Computed values

TaMnSe3 (P21/m, No. 11), P = 4 GPa; LDA; magnetic moment: 0.00 μB/atom
BiAs7S12 (Pm), -0.8% biaxial strain in the (010) plane; B3PW91; calculated smallest direct gap: 2.093 eV
GaAl4N4As (I-4m2, No. 119); PET-MAD-S 1.6 (machine-learned potential); elastic constant C44: 109.8 GPa; Poisson's ratio (Hill average): 0.283; Vickers hardness (empirical estimate): 12.41 GPa; longitudinal speed of sound in a polycrystal: 8.140 km/s; transverse speed of sound in a polycrystal: 4.476 km/s; elastic Debye temperature: 640.2 K
Bi2Ca4BaO2 (Pmm2, No. 25); GGA-PBEsol; bulk modulus: 50 GPa
HgAt (Fm-3m, No. 225); PBEsol+SOC (remark: doubtful: the cell is unstable against strain in DFT); elastic constant C11: 24.41 GPa; elastic constant C12: 30.61 GPa; elastic constant C44: 2.21 GPa
NiPt5 (P4/mmm, No. 123), ferromagnetic (110) planes stacked antiferromagnetically; HSE; calculated band gap: 0.00 eV
Al2AgTe4 (P-42m, No. 111); AM05; density of states within about 0.2 eV of the Fermi level: 0.463 states/eV per atom
Cs3AsF6 (Fm-3m, No. 225); WC; volume: 22.3 Å³/atom
SnTe2 (P63mc, No. 186), +1.5% [0001] uniaxial strain; r²SCAN+rVV10; density of states within about 0.2 eV of the Fermi level: 0.354 states/eV per atom
NiZr3O (Cmcm, No. 63), biaxially strained by -3% in the (001) plane, cell otherwise fixed; r²SCAN; density of states within about 0.2 eV of the Fermi level: 0.609 states/eV per atom; energy relative to the unstrained cell: 38.06 meV/atom; mean in-plane stress, positive in tension: -13.38 GPa
Sn2IrU (Immm, No. 71); r²SCAN; magnetic moment: 0.68 μB/atom
Sn2TaSSe5 (P3m1, No. 156); TASK; density of states within about 0.2 eV of the Fermi level: 0.252 states/eV per atom
Al6ZnMgEu2 (C222, No. 21), biaxially strained by -1.5% in the (100) plane; r²SCAN; magnetic moment: 1.40 μB/atom
Tl2GaAl2N5 (I-4m2), on the lattice of In2GaAl2N5; GGA-PBEsol; calculated band gap: 0.00 eV
Sc5Co4Ga (P4/mmm); TASK; density of states within about 0.2 eV of the Fermi level: 0.336 states/eV per atom; spin polarisation near the Fermi level: 18.38 %; largest spin moment on one atom: 1.177 μB
Ga3Hf5 (P63/mcm, No. 193); WC; density of states within about 0.4 eV of the Fermi level: 0.751 states/eV per atom
UNi4Al (F-43m), +3% biaxial strain in the (001) plane; r²SCAN (remark: without LO-TO splitting); highest zone-center phonon: 361 cm-1
AlGa3In2As6 (C222, No. 21), biaxially strained by +1.5% in the (001) plane; HSE; calculated band gap: 0.95 eV
Ag3Pt (Pm-3m, No. 221); r²SCAN+SOC; formation energy: 0.00 eV/atom
BiLaO2 (R-3m, No. 166); MACE-MPA-0 (machine-learned potential); formation energy: -2.43 eV/atom
Al2CuNSe2 (I-4m2, No. 119); r²SCAN; volume: 17.0 Å³/atom
Al8Ge (I4/mmm); GGA-PBEsol; calculated band gap: 0.00 eV
CoSr2H5 (I4mm, No. 107); r²SCAN; bulk modulus: 47 GPa
CuAl2S3I (Cm), +3% uniaxial strain along [100]; HSE; lattice constant a: 13.12 Å; lattice constant b: 3.732 Å; lattice constant c: 6.714 Å; density: 3.501 g/cm³; mean distance to the nearest neighbour: 2.312 Å; shortest distance from I to its first shell of neighbours: 2.515 Å